Simulation summary

r2SCAN+rVV10 with HSE06 band edges run on film of Pm-3n Nb3Sn(100) on Cmce Bi2TeO6(010) (remark: this method failed a lab check: a barrier's change between two metals on one substrate) finished: electron barrier = 0.183 eV, hole barrier = 2.78 eV